Computed values

When triclinic C20H19NO4S in #1 is calculated with r2SCAN+rVV10, the mean Bader basin volume V_Bader of C is 9.5 Å^3, the mean Bader basin volume V_Bader of H is 6.4 Å^3, the mean Bader basin volume V_Bader of O is 17.2 Å^3, the mean Bader basin volume V_Bader of N is 11.7 Å^3 and the mean Bader basin volume V_Bader of S is 25.1 Å^3.